InNaO in P4/mmm (-1.5% biaxial strain in the (001) plane) was studied in PBE, where its calculated band gap equals 0.00 eV.